Calculated properties

compound; symmetry; method; elastic constant C44 [GPa]; highest zone-centre vibration of the computed cell [cm⁻¹]; energy of mixing from ScIn3O6 and ScGa3O6 in the R3 structure [meV/atom]; Poisson's ratio (Hill average); longitudinal speed of sound in a polycrystal [km/s]; transverse speed of sound in a polycrystal [km/s]
ScIn2GaO6; R3; DFT-PBE; 62.19; 596.9; 16.20; 0.323; 6.470; 3.311